Task: estimate the rVV10 result for monoclinic C6H10Te6 (C2, monoclinic) (at a pressure of 6 GPa).
Answer: density of states within about 0.4 eV of the Fermi level 0.186 states/eV per atom

Task: estimate the DFT-LDA result for orthorhombic NbC (Immm, orthorhombic).
Answer: density of states within about 0.4 eV of the Fermi level 0.373 states/eV per atom

Q: What does GFN1-xTB (tight binding) give for NbW3S7Se (P3m1) (-0.75% biaxial strain in the (0001) plane)?
A: The density of states within about 0.4 eV of the Fermi level is 0.324 states/eV per atom.

Q: What does DFT-LDA give for Cu2Sn3ZnO6 (P4mm) (on the lattice of Cd2Sn3ZnO6)?
A: The density of states within about 0.4 eV of the Fermi level is 0.370 states/eV per atom.

Task: estimate the AM05+SOC result for tetragonal MnFe2Sn (P4/mmm, tetragonal).
Answer: density of states within about 0.4 eV of the Fermi level 1.080 states/eV per atom, largest spin moment on one atom 2.865 μB and largest orbital moment on one atom, in size 0.023 μB

Q: What does DFT (PBEsol) give for trigonal Co6PtGe4 (P3m1, trigonal)?
A: The density of states within about 0.4 eV of the Fermi level is 1.068 states/eV per atom, the spin polarisation near the Fermi level is -35.54 %, the shear modulus (Hill average) is 44.37 GPa, the Young's modulus (Hill average) is 123.3 GPa, the elastic constant C11 is 283.1 GPa and the elastic constant C12 is 183.4 GPa.

Q: What does OFR2 give for TaAl2 (Pnma)?
A: The density of states within about 0.4 eV of the Fermi level is 0.391 states/eV per atom.

Q: What does GAM give for triclinic W3RuS4 (P-1, triclinic)?
A: The density of states within about 0.4 eV of the Fermi level is 0.494 states/eV per atom.